First-principles data

VMg3O4 [Pm-3m] by CHGNet 0.3.0 (machine-learned potential) → volume 10.0 Å³/atom